DFT results

formula, space group, case, functional, remark, isotropic ¹⁷⁷Hf hyperfine coupling a [MHz], axial ¹⁷⁷Hf hyperfine coupling b (A∥ = a + 2b) [MHz]
monoclinic hafnia, No. 14, "hydrogen–vacancy complex (H(i)–Va(O)), charge -2, spin 1/2, on the O site with 4 Hf at a mean 2.20 Å, about C1 symmetry, nucleus: Hf with 7 O at 2.05 to 2.33 Å and 1 H at 2.49 Å, 5.67 Å from the atom with the most spin", r²SCAN on HSE06 geometries, "hardly checked against measurements for such a metal; the orbital term is left out, and may be large; the isotropic part lacks core polarization", 11.5, 0.19
hafnon (hafnium silicate), -, "boron incorporated on the silicon sublattice, charge 0, spin 1/2, about Cs symmetry, nucleus: Hf with 8 O at 2.06 to 2.30 Å, 2.3 Å from the atom with the most spin", PBEsol on HSE06 geometries, the isotropic part lacks core polarization, -8.74, -0.46
HZO (HfZrO4), No. 7, "zirconium–oxygen divacancy (Va(Zr)–Va(O)), polar orthorhombic phase, Hf and Zr in alternate (001) planes, charge -1, spin 1/2, on the O site with 1 Hf and 2 Zr at a mean 2.11 Å, about C1 symmetry, nucleus: Hf with 7 O at 2.09 to 2.23 Å, 2.09 Å from the atom with the most spin", r²SCAN on HSE06 geometries, this charge is never the stable one; the isotropic part lacks core polarization, -17.3, -0.81